[PBEsol+DMFT] Nb3WO6 (P1), neutral O vacancy (site 1 of 2), 30-atom cell (remark: doubtful: the cells may differ in a second way, such as a distortion that only some of them made, so their differences needn't come from the stated change): max. long-lived d moment (PM state) = 0.220 μB, largest instantaneous d-shell magnetic moment = 1.586 μB